Calculated properties

Formula; Symmetry; Case; Method; Result
Hg₂Ge₂SeS; Pmm2, no. 25; superlattice with 1/1 periodicity; PET-OMAD-S+D3(BJ) (machine-learned potential); frequency of the highest optical mode at Γ in the computed cell 263.2 cm⁻¹
Co₄Pt₂Cu₃Ni₃; Pmm2, no. 25; superlattice with 1/1 periodicity; EAM (force field); bulk modulus B 177 GPa
CrGeO₂; R-3m, no. 166; -; r2SCAN; "near-Fermi-level density of states (DOS, window half-width ≈ 0.4 eV) 0.117 states/eV per atom; DOS spin polarization near E_F 12.71 %; maximum spin magnetic moment on a single atom 2.874 Bohr magnetons"
ZnSiSbAs; C2, no. 5; superlattice with 3/3 periodicity; HSE06; average electron effective mass 0.12 m_0